First-principles data

Q: What does r2SCAN ΔSCF on r2SCAN+rVV10 geometries give for a surface Zn atom (bonded to 3 O, and to Cl of the adsorbate; 1.4 Å below the adsorbate-free surface's top heavy atom; Zn-O 1.95 to 1.97 Å, Zn-adsorbate Cl 2.44 Å) beside intact adsorbed HfCl4 on hydroxylated wurtzite ZnO(0001), with 5.6 bridging OH per nm² (coverage 0.92 per nm²) (remark: its lab check passed, but had no case like this; the slab has an unscreened polarization field; a bond of the surface opens)?
A: The ΔBE_final(Zn 2p3/2) vs. substrate peak is -0.01 eV.